Simulation summary

Q: What does r2SCAN+rVV10 give for the etch step *Ta + *Br → TaBr(g) (the Ta is an adatom, and takes Br from the terrace) on Ta(110) at a terrace loading of 0.8 Br/nm² (cell area 1.23 nm²)?
A: The TS Bader partial charge on the reacting Br atom is -0.67 e.